DFT results

- atomic O adsorbed on Mo(110) precovered with 7.1 N per nm², 1.12 nm² cell: rev-vdW-DF2 (remark: the layer rearranges into a higher form than its reference, and a lower one may exist) shortest bond from adsorbate O to surface Mo 1.98 Å